Relaxed structures from a DFT study of MoO2Br adsorbed on Si-terminated Mo3Si(110) precovered with 17.7 Si per nm²

They can include metastable forms and reference structures, such as a clean host or a free molecule. Learned potentials proposed many of the starting structures, and made any amorphous part.

A slab (BrMo49O2Si48), relaxed in rev-vdW-DF2 with the first 32 atoms held:
100
Lattice="11.9807 0 0 -3.9936 11.2955 0 0 0 25" pbc="T T F"
Si 5.99 0 6
Si 9.984 1.412 6
Si 1.997 2.824 6
Si 5.99 4.236 6
Si -1.997 5.648 6
Si 1.997 7.06 6
Si 5.99 8.472 6
Si -1.997 9.884 6
Mo 0.499 0.706 6.865
Mo 3.494 0.706 6.865
Mo -0.499 3.53 6.865
Mo 8.486 3.53 6.865
Mo 4.493 6.354 6.865
Mo 7.488 6.354 6.865
Mo 0.499 9.178 6.865
Mo 3.494 9.178 6.865
Mo 7.987 0.706 7.729
Mo 5.99 2.118 7.729
Mo 3.994 3.53 7.729
Mo 1.997 4.942 7.729
Mo 0 6.354 7.729
Mo -1.997 7.766 7.729
Mo 7.987 9.178 7.729
Mo 5.99 10.589 7.729
Mo 1.498 2.118 8.594
Mo 10.483 2.118 8.594
Mo 6.489 4.942 8.594
Mo 9.485 4.942 8.594
Mo 2.496 7.766 8.594
Mo 5.491 7.766 8.594
Mo -1.498 10.589 8.594
Mo 1.498 10.589 8.594
Si 8.002 2.833 9.445
Si 4.004 5.657 9.446
Si 7.982 7.049 9.427
Si 3.985 9.867 9.447
Si 0.008 0.011 9.479
Si 3.969 1.392 9.482
Si -0.001 4.232 9.457
Si 0.004 8.491 9.471
Mo 9.466 0.661 10.295
Mo 6.511 0.759 10.283
Mo 5.457 3.457 10.294
Mo 2.542 3.578 10.294
Mo 1.46 6.298 10.304
Mo -1.439 6.417 10.299
Mo -2.525 9.159 10.304
Mo 6.521 9.23 10.305
Mo 7.995 4.918 11.126
Mo 5.994 6.346 11.149
Mo 1.976 0.697 11.238
Mo 0.015 2.137 11.166
Mo 10.014 3.536 11.172
Mo 3.989 7.745 11.182
Mo 1.984 9.164 11.164
Mo -0.012 10.59 11.225
Mo 8.37 7.637 12.027
Mo 3.561 5.059 12.15
Mo 4.441 10.445 12.093
Mo 7.607 2.165 12.172
Mo 0.481 4.856 12.249
Mo -0.509 7.857 12.231
Mo 7.513 10.693 12.25
Mo 4.455 2.069 12.256
Si -1.923 5.718 12.639
Si 6.112 0.114 12.691
Si 9.933 1.296 12.73
Si 2.072 2.934 12.693
Si 5.946 4.143 12.665
Si 1.867 7.036 12.676
Si 6.097 8.525 12.742
Si -2.182 9.666 12.788
Si 3.157 0.415 13.535
Si 0.8 9.615 13.494
Si -0.978 3.24 13.643
Si 7.292 5.895 13.59
Si 4.862 6.593 13.617
Si 3.283 8.847 13.567
Si 0.533 1.24 13.664
Si 8.634 3.87 13.682
Si 8.094 0.534 14.326
Si 6.264 2.243 14.38
Si 3.939 3.817 14.366
Si 2.141 5.412 14.426
Si 5.947 10.365 14.429
Si 8.136 7.921 14.627
Si -1.776 6.725 14.742
Si -3.561 10.351 14.848
Si -0.04 4.818 15.113
Si -0.036 8.2 15.137
Si 1.552 2.951 15.211
Si 1.983 11.125 15.242
Si 5.792 8.034 15.381
Mo 4.117 1.561 15.539
Si 2.375 7.64 15.474
Si -1.18 10.328 15.541
Si 5.889 4.162 15.791
O 2.287 2.263 16.45
O -0.566 11.242 16.714
Br 5.183 2.751 17.686

A slab (BrMo49O2Si48), relaxed in rev-vdW-DF2 with the first 32 atoms held:
100
Lattice="11.9807 0 0 -3.9936 11.2955 0 0 0 25" pbc="T T F"
Si 5.99 0 6
Si 9.984 1.412 6
Si 1.997 2.824 6
Si 5.99 4.236 6
Si -1.997 5.648 6
Si 1.997 7.06 6
Si 5.99 8.472 6
Si -1.997 9.884 6
Mo 0.499 0.706 6.865
Mo 3.494 0.706 6.865
Mo -0.499 3.53 6.865
Mo 8.486 3.53 6.865
Mo 4.493 6.354 6.865
Mo 7.488 6.354 6.865
Mo 0.499 9.178 6.865
Mo 3.494 9.178 6.865
Mo 7.987 0.706 7.729
Mo 5.99 2.118 7.729
Mo 3.994 3.53 7.729
Mo 1.997 4.942 7.729
Mo 0 6.354 7.729
Mo -1.997 7.766 7.729
Mo 7.987 9.178 7.729
Mo 5.99 10.589 7.729
Mo 1.498 2.118 8.594
Mo 10.483 2.118 8.594
Mo 6.489 4.942 8.594
Mo 9.485 4.942 8.594
Mo 2.496 7.766 8.594
Mo 5.491 7.766 8.594
Mo -1.498 10.589 8.594
Mo 1.498 10.589 8.594
Si 7.988 2.825 9.437
Si -0.002 4.238 9.424
Si 7.981 7.041 9.427
Si 0.009 0.009 9.47
Si 3.974 1.381 9.482
Si 4.004 5.653 9.452
Si 0.009 8.489 9.479
Si 3.967 9.863 9.465
Mo 6.518 0.747 10.295
Mo 9.451 0.655 10.29
Mo 5.456 3.459 10.292
Mo 2.546 3.567 10.311
Mo 1.478 6.313 10.306
Mo -1.457 6.419 10.297
Mo -2.517 9.157 10.304
Mo 6.512 9.23 10.289
Mo 0.01 2.146 11.125
Mo 9.979 3.51 11.133
Mo 7.973 4.885 11.146
Mo 1.977 0.72 11.241
Mo 5.996 6.335 11.155
Mo 4 7.749 11.189
Mo 1.972 9.12 11.24
Mo -0.029 10.576 11.249
Mo 8.378 7.64 12.004
Mo 0.412 4.825 12.065
Mo 4.441 10.479 12.119
Mo 4.483 2.03 12.194
Mo 7.579 2.16 12.237
Mo 3.593 5.039 12.17
Mo 7.522 10.695 12.193
Mo -0.527 7.829 12.276
Si -1.954 5.705 12.637
Si 6.099 0.084 12.702
Si 9.939 1.319 12.695
Si 5.889 4.157 12.698
Si 6.155 8.568 12.729
Si 2.129 3.02 12.769
Si 1.806 6.867 12.769
Si -2.171 9.683 12.793
Si 3.149 0.479 13.545
Si 7.332 5.917 13.536
Si 4.763 6.813 13.546
Si 0.792 9.558 13.513
Si 0.541 1.252 13.561
Si -0.871 3.252 13.609
Si 3.316 8.842 13.599
Si 8.765 3.819 13.682
Si 8.051 0.658 14.367
Si 6.044 2.425 14.354
Si 5.869 10.391 14.41
Si 8.307 7.858 14.628
Si 4.016 4.804 14.715
Si 0.461 4.965 14.743
Si 8.325 10.327 14.731
Si -1.527 6.522 14.845
Si 2.364 6.472 15.055
Si 1.738 2.826 15.206
Si -0.261 8.424 15.245
Si 1.901 11.202 15.212
Si 5.888 8.082 15.328
Si 6.333 4.62 15.379
Si -1.415 10.495 15.523
O 3.312 3.521 15.616
Mo 4.013 1.503 15.697
Si 2.129 8.824 15.773
O 3.175 0.046 16.8
Br 5.177 2.281 17.806

A slab (BrMo49O2Si48), relaxed in rev-vdW-DF2 with the first 32 atoms held:
100
Lattice="11.9807 0 0 -3.9936 11.2955 0 0 0 25" pbc="T T F"
Si 5.99 0 6
Si 9.984 1.412 6
Si 1.997 2.824 6
Si 5.99 4.236 6
Si -1.997 5.648 6
Si 1.997 7.06 6
Si 5.99 8.472 6
Si -1.997 9.884 6
Mo 0.499 0.706 6.865
Mo 3.494 0.706 6.865
Mo -0.499 3.53 6.865
Mo 8.486 3.53 6.865
Mo 4.493 6.354 6.865
Mo 7.488 6.354 6.865
Mo 0.499 9.178 6.865
Mo 3.494 9.178 6.865
Mo 7.987 0.706 7.729
Mo 5.99 2.118 7.729
Mo 3.994 3.53 7.729
Mo 1.997 4.942 7.729
Mo 0 6.354 7.729
Mo -1.997 7.766 7.729
Mo 7.987 9.178 7.729
Mo 5.99 10.589 7.729
Mo 1.498 2.118 8.594
Mo 10.483 2.118 8.594
Mo 6.489 4.942 8.594
Mo 9.485 4.942 8.594
Mo 2.496 7.766 8.594
Mo 5.491 7.766 8.594
Mo -1.498 10.589 8.594
Mo 1.498 10.589 8.594
Si 11.972 0.003 9.449
Si -0.007 4.224 9.442
Si 3.982 1.396 9.463
Si 7.989 2.822 9.457
Si 4.009 5.65 9.469
Si 7.972 7.047 9.464
Si 0.005 8.487 9.465
Si 3.985 9.869 9.469
Mo 9.44 0.649 10.315
Mo 6.544 0.766 10.315
Mo 5.465 3.472 10.289
Mo 2.527 3.572 10.311
Mo 1.487 6.326 10.282
Mo -1.466 6.404 10.303
Mo -2.553 9.133 10.299
Mo 6.503 9.21 10.323
Mo 0.007 2.092 11.131
Mo 9.961 3.534 11.111
Mo 1.98 0.657 11.172
Mo 7.978 4.932 11.152
Mo 5.978 6.349 11.22
Mo 3.977 7.749 11.2
Mo 2.007 9.176 11.193
Mo 0.01 10.587 11.182
Mo 0.515 4.91 12.099
Mo -0.47 7.815 12.129
Mo 4.37 2.061 12.19
Mo 3.526 5.027 12.183
Mo 8.425 7.733 12.179
Mo 7.521 10.661 12.178
Mo 7.585 2.197 12.286
Mo 4.49 10.469 12.267
Si 6.068 0.134 12.697
Si 9.936 1.398 12.728
Si 1.945 2.861 12.742
Si 5.883 4.136 12.704
Si -1.952 5.658 12.661
Si -2 9.768 12.698
Si 1.866 7.019 12.752
Si 6.063 8.446 12.75
Si -0.835 3.352 13.326
Si 7.489 5.729 13.547
Si 0.749 9.614 13.503
Si 3.179 0.439 13.597
Si 0.361 1.119 13.646
Si 3.223 8.848 13.629
Si 4.874 6.503 13.681
Si 7.96 0.504 14.395
Si 5.781 2.025 14.382
Si 3.835 3.576 14.388
Si 2.002 5.254 14.412
Si 5.989 10.284 14.428
Si 7.992 3.464 14.469
Si 8.348 9.648 14.453
Si -1.592 6.454 14.839
Si 8.141 7.392 15.056
Si -0.14 8.228 15.125
Si 1.734 2.347 15.214
Si -0.099 4.5 15.309
Si 5.934 4.537 15.324
O 9.424 0.333 15.374
Mo 10.92 2.159 15.433
Si 2.23 7.511 15.395
Si 5.752 8.059 15.387
Si 1.894 11.141 15.371
Si -1.471 10.342 15.452
O 9.128 3.043 15.579
Br -0.208 0.942 17.454
